Simulation summary

At the r2SCAN level, the P2 S1 Zn2(100) surface (space group I-4m2) (remark: perhaps lowered by a distortion) shows a surface energy γ of 0.7 J/m2.

According to r2SCAN+rVV10, Cl1 F1 O2 Sb2 (space group P-1) has a G of 12 GPa and an elastic modulus (E) of 32 GPa.

At the r2SCAN level, S13 V7 (space group R3) shows a calculated density of 3.62 g/cc, a formation energy ΔE_cp relative to the most competing phases of 35 meV/atom and a cohesive energy (E_coh) of 4.62 eV/atom.

According to HSE06, Li3 Nb5 O14 (space group R3) has a calculated electronic band gap of 4.7 eV.

At the r2SCAN level, Cr1 In1 N11 O1 Sn3 Zn7 (space group Pm) shows a calculated density of 6.22 g/cc, a formation energy ΔE_cp relative to the most competing phases of 24 meV/atom and a cohesive energy (E_coh) of 3.63 eV/atom.

At the r2SCAN+rVV10 level, TaRhGe (space group F-43m) shows a G of 80 GPa and an elastic modulus (E) of 212 GPa.

At the Boltzmann transport at a constant relaxation time (r2SCAN's bands fitted to HSE06's, with spin-orbit coupling) level, BiGeTe3 (space group R-3) (temperature: 900, bands: hse06, doping: 20) shows a constant-relaxation-time thermoelectric power for 10²⁰ electrons/cm³ at 900 K of -142 uV/K, an electron m*_cond at n = 10²⁰ cm⁻³ and 900 K of 0.33 m0, a Fermi surface complexity factor at 900 K for an electron concentration of 10²⁰ cm⁻³ of 1.4, an n-type PF_max (900 K, τ = 10 fs) of 26.2 μW/(cm K²), a maximum n-type power factor along the best axis at 900 K (τ = 10 fs) of 30.4 μW/(cm K²) and a ratio of the maximum n-type power factor along the best axis to the worst-axis power factor at the same carrier concentration and 900 K of 1.5.

At the PBEsol, with HSE06's band energies level, stannite CuZn2GaSe4 (space group I-42m) (carriers: electrons) shows an acoustic phonon contribution to electron resistivity (to the nearest 5%) of 0.00 % and a m*_DOS (electrons, HSE06 bands) of 0.13 m0.

At the r2SCANh level, S1 Se7 Zn8 (space group F-43m) shows a formation energy from the elements of -0.9 eV/atom.

According to optB86b-vdW, N1 Nd1 (space group R3m) (remark: 4f levels left out) has a calculated lowest direct bandgap of 0.34 eV.

According to r2SCAN, Al1 Be1 O6 Sc1 Ti1 (space group P21/c) has a lattice thermal conductivity along the a axis at 300 K from the Boltzmann transport equation with r2SCAN of 8.51 W/m-K, a lattice thermal conductivity along the b axis at 300 K (BTE, r2SCAN) of 7.23 W/m-K, a κ_L,c(300 K) from DFT (r2SCAN) + phonon BTE of 8.07 W/m-K, a thermal-conductivity-weighted median phonon mean free path at 300 K from r2SCAN BTE calculations of 46.4 nm, a Tr(κ_L)/3 of the isotopically pure material at 300 K (BTE, r2SCAN functional) of 7.95 W/m-K and a four-phonon scattering fraction for heat-carrying modes at 300 K from the Boltzmann transport equation with r2SCAN of 3.5 %.

According to r2SCAN+U, Cu2 O8 Pd3 (space group P-1) has a maximum atomic magnetic moment μ_max of 0.67 Bohr magnetons, a magnetisation μ_0M of 0.00 T and a min(E_non-FM) − E_FM of -58 meV per magnetic atom.

At the HSE06 level, Ag1 Sc1 Te4 V2 (space group P21/m) shows a formation energy from the elements of -1.0 eV/atom.

According to r2SCAN, Al2O3 (space group C2/m) has a calculated density of 3.35 g/cc, a formation energy ΔE_cp relative to the most competing phases of 35 meV/atom and a cohesive energy (E_coh) of 6.41 eV/atom. As measured, it has a density of 3.56 g/cm³ (θ, 293 K). As measured, Al2O3 (phase not stated) has a cohesive energy of 6.386 eV per atom (heats of formation).

According to r2SCAN, Cu1 Mn3 Ni2 (space group P-3m1) has a formation energy from the elements of -0.2 eV/atom.

At the Boltzmann equation in r2SCAN level, Ba2 N8 Si5 (space group Pmn21) (temperature: 300) shows an average phonon linewidth-to-frequency ratio at 300 K from the Boltzmann transport equation with r2SCAN of 0.74 % and an off-diagonal share of the lattice thermal conductivity at 300 K from r2SCAN Boltzmann transport of 4.63 %.

According to r2SCAN+U, β-NiNb2O6 has a total magnetic moment per atom of 0.0 Bohr magnetons per atom.

According to r2SCAN, Cu3 Ti1 Zr2 (space group P63/mmc) has a mean atomic volume of 16 Å³/atom.

According to PBEsol, CoNi3H8 (space group Pm-3m) has a formation energy from the elements of 0.0 eV/atom.

At the HSE06 level, Ca3YO4 (space group I4/mmm) shows a total magnetic moment per atom of 0.0 Bohr magnetons per atom.

According to HSE06, Tl2Ca2Pb2Mg3Ge4S16 (space group I-42d) has a formation energy from the elements of -0.9 eV/atom.

According to r2SCAN+rVV10, O5 V2 (space group P42/mbc) has a total magnetic moment per atom of 0.0 Bohr magnetons per atom.

At the r2SCAN level, PtZrO4 (space group Cmmm) shows a calculated density of 8.14 g/cc, a formation energy ΔE_cp relative to the most competing phases of 65 meV/atom and a cohesive energy (E_coh) of 5.91 eV/atom.

According to r2SCAN, As1 Ca1 Co6 Hf6 Pt1 Sb7 Ti1 (space group R3m) has a formation energy from the elements of -0.8 eV/atom.

At the r2SCAN level, As1 Sc3 Se2 (space group R-3m) (spin-orbit: if heavy) shows a phonon-limited resistivity at 300 K along the most conductive direction (r2SCAN, with any spin-orbit correction) of 25.82 uOhm cm, a resistivity anisotropy ρ_max/ρ_min (r2SCAN, with any spin-orbit correction) of 1.06, a ρ_ph(77 K) from Ziman's formula (r2SCAN, with any SOC correction) of 3.38 uOhm cm, a d ln ρ_e-ph/dT at T = 300 K (r2SCAN, SOC-corrected where applicable) of 0.374 % per K, an electron Drude lifetime τ_D at T = 300 K from r2SCAN, with spin–orbit correction if any of 14.5 fs and a r²SCAN intraband plasma frequency with spin-orbit coupling correction, if any of 3.55 eV.

According to r2SCAN+U, Na2CuTiO4 (space group P-1) has an incompressibility of 113 GPa.

According to r2SCAN+rVV10, Au1 Cd2 Ga1 Te4 (space group I-42m) has a calculated electronic band gap of 0.4 eV.

According to anisotropic Eliashberg theory in r2SCAN, Zn1 Zr2 (space group I4/mmm) (spin-orbit: if heavy) has an anisotropic Eliashberg Tc with the r2SCAN functional (incl. SOC correction, if any) of 3.4 K.

According to r2SCANh, Ir2 Li2 Mg2 Sn3 Zr2 (space group P-3m1) has a calculated density of 7.72 g/cc and a formation energy ΔE_cp relative to the most competing phases of 197 meV/atom.

According to r2SCAN with the gap of HSE06, with independent particles, Ag4 Ca3 I10 (space group P-1) has an imaginary part of the film's refractive index at 193 nm of 1.14 and a film refractive index at 193 nm of 2.13.

At the PBEsol level, Ba2 O1 Ti6 (space group P-3m1) shows a calculated density of 5.06 g/cc, a formation energy ΔE_cp relative to the most competing phases of 653 meV/atom and a density of states at the Fermi level of 1.55 per eV per atom.

At the r2SCAN level, MnAg3 (space group Cmmm) shows an incompressibility of 99 GPa.